Computed values

Q: What does r2SCAN with independent particles and HSE06's gap, where absorption reaches 1 per μm give for LiInSi2O6 clinopyroxene (gap: HSE06, wavelength: 589, thickness: 500) (remark: by direct transitions alone, 0.23 eV above the indirect gap)?
A: The photon energy at which the absorption coefficient reaches 1 μm⁻¹ is 5.91 eV.

Task: estimate the r2SCAN with independent particles and HSE06's gap, where absorption reaches 1 per μm result for monoclinic Tl3LaO6 [P2_1/m, no. 11] (gap: HSE06, wavelength: 589, thickness: 500) (remark: by direct transitions alone, 0.22 eV above the indirect gap).
Answer: photon energy at which the absorption coefficient reaches 1 μm⁻¹ 1.47 eV

Q: What does r2SCAN with independent particles and HSE06's gap, where absorption reaches 1 per μm give for orthorhombic Sr3Ga2N4 [Pnna, no. 52] (gap: HSE06, wavelength: 589, thickness: 500)?
A: The photon energy at which the absorption coefficient reaches 1 μm⁻¹ is 2.90 eV.